Simulation summary

crystal	symmetry	method	result
spinel MgTi2S4	Fd-3m	DFT (r2SCAN)	volume per atom 19.8 Å³/atom
Mg$_{3}$Ag$_{4}$In$_{2}$	P-3m1	DFT (r2SCAN)	N(E$_{F}$) 0.20 per eV per atom
LaIrGa$_{5}$	P4/mmm	DFT (r2SCAN)	partial DOS of La 5d states at E$_{F}$ per eV and La atom 0.30; partial DOS of La 4f states at E$_{F}$ per eV and La atom 0.13; partial DOS of Ir 5d states at E$_{F}$ per eV and Ir atom 0.29; partial DOS of Ga 4s states at E$_{F}$ per eV and Ga atom 0.049; partial DOS of Ga 4p states at E$_{F}$ per eV and Ga atom 0.21
CoS$_{2}$	Pa-3	hybrid DFT (HSE06)	calculated band gap in one spin channel 3.02 eV
Na$_{5}$TlSe$_{4}$	P2$_{1}$/m	r2SCAN+rVV10	electric field gradient V$_{zz}$ at Tl -4.34 ×10²¹ V/m²; η$_{Q}$(Tl) 0.58
Y8GeTe3S3	R-3m	r2SCAN+rVV10	450 nm reflectance 27 %; 550 nm reflectance 34 %; 633 nm reflectance 40 %; 650 nm reflectance 40 %
Ag2Sc2TiS6	P-31m	DFT (r2SCAN)	rate of change of the band gap with pressure -43.0 meV/GPa; calculated slope of E$_{g}$ versus the natural logarithm of volume 2.89 eV; calculated volume deformation potential of the minimum direct band gap 2.48 eV; bulk modulus −V(∂P/∂V) 67.2 GPa
Ba$_{2}$GdNbO$_{6}$ double perovskite	I4/m	DFT (r2SCAN)	electric field gradient V$_{zz}$ at Ba -5.61 ×10²¹ V/m²; η$_{Q}$(Ba) 0.00; abs(C$_{Q}$) for Ba 32.0 MHz; frequency of the uppermost Ba NQR line 16.0 MHz; electric field gradient V$_{zz}$ at Gd -0.025 ×10²¹ V/m²; η$_{Q}$(Gd) 0.00